First-principles data

| compound | space group | case | functional | remark | result |
|---|---|---|---|---|---|
| trigonal Co2La6Rh | No. 162 | - | AM05 | - | theoretical energy band gap 0.00 eV |
| orthorhombic Cd2S2TeZn | No. 44 | (100) surface, 8.3 Å thick | HSE06 | - | theoretical energy band gap 2.31 eV |
| PS4Sc | - | Pb_Sc defect in a sheet, 1 out of 6 | LDA | - | EA 6.28 eV |
| tetragonal GePd4SnZn2 | No. 123 | - | HSE06 | - | average DOS within approximately ±0.4 eV of the Fermi level 0.303 states/eV per atom |
| monoclinic C8Mo5Nb2Ta | No. 6 | - | HSE06 | doubtful: it includes the strain energy of another functional's geometry | formation energy referenced to the Fmm2 phases of Ta3NbC4 and NbMo3C4 1.842 meV atom⁻¹ |
| Hf6Sn2Zn | - | (10-10)-oriented film, roughly 13 angstroms thick, using the ordered phase's crystallographic axes | r²SCAN | doubtful: the average over energy may be far from the value at the Fermi level itself, and can even change the other way | average DOS within approximately ±0.2 eV of the Fermi level 0.922 states/eV per atom |
| orthorhombic BaCrO4 | No. 63 | (001) surface, 15.9 Å thick | r²SCAN | - | surface energy σ 0.26 J/m2 |
| orthorhombic AlIn2N7Sc4 | No. 44 | V_N^{0} defect (site 2 of 7), 28 atoms/cell | HSE06 | - | theoretical max. energy gap near E_F 1.536 eV; theoretical ε(lowest unoccupied) − ε(highest occupied) 0.000 eV |
| EuC2 | I4/mmm | (100) surface, 5.7 Å film | HISS | - | net spin moment 2.30 μB/atom |
| AlB2-type B2Nb | No. 191 | Rh_Nb defect, 1 out of 8 | PBEsol | doubtful | substitution energy 2.87 eV |
| hexagonal AuBa4Rh2Zn | No. 187 | Zn_Au^{0} defect, 32 atoms per supercell, pure elements as reference | BEEF-vdW | doubtful: it includes the strain energy of another functional's geometry | ΔE_f -0.09 eV |
| TiPt5P | P4/mmm | - | r²SCAN | - | unit-cell parameter a 3.931 Å; c 6.884 Å |
| beta-NaFeO2-type MgN2Si | - | Rh_Mg defect, 1 out of 8 | LDA | - | total spin moment per cell 1 Bohr magnetons; maximum atom-resolved spin moment 0.594 Bohr magnetons |
| monoclinic SSe7Sn3V | No. 8 | nanosheet, 2 monolayers | HSE06+D3(BJ) | - | net spin moment 0.08 μB/atom |
| orthorhombic Cu2S3Si | No. 36 | (110) surface, 10.9 Å thick | PET-OMAD-S (machine-learned potential) | - | surface energy σ 0.39 J/m2 |
| rhombohedral ordered Ge0.8125Si0.1875 | No. 160 | Pb_Ge defect (site 9 of 13), 1 out of 39 | r²SCAN | - | unit-cell parameter a 3.995 Å; c 78.32 Å; mean dopant–neighbour distance over the 4 closest atoms 2.637 Å; per-atom volume change ΔV/V_0 1.401 % |